DFT results

Calculations on SiH2Br2 (C2/c, monoclinic) (at a pressure of 6 GPa) with HISS yield a calculated lowest direct band-gap energy E_dir of 6.404 eV.
With DFT (PBEsol), we obtain for Mg3CrO6 (R3, rhombohedral) a calculated lowest direct band-gap energy E_dir of 0.986 eV.
Calculations on F (P21/c) with r2SCAN+D3(BJ) (remark: doubtful: it relaxed to a cell whose proportions differ from the given one's by over 8%) yield a calculated lowest direct band-gap energy E_dir of 3.393 eV.
With HSE06 hybrid DFT, we obtain for Sc2C2N4O (C2/c, monoclinic) a calculated lowest direct band-gap energy E_dir of 4.302 eV.
With HSE06 hybrid DFT, we obtain for Sc5AlGaN7 (R3m, rhombohedral) (biaxially strained by -1.5% in the (0001) plane) a calculated lowest direct band-gap energy E_dir of 2.021 eV.
Calculations on LiHfIrSi (F-43m, cubic) with r2SCANh yield a calculated lowest direct band-gap energy E_dir of 3.166 eV.
Calculations on Sc2SnTeSe4 (P1) with HSE06 hybrid DFT yield a calculated lowest direct band-gap energy E_dir of 1.647 eV.
Calculations on HfSn5N8 (R-3m, rhombohedral) with HSE06 hybrid DFT yield a calculated lowest direct band-gap energy E_dir of 1.825 eV.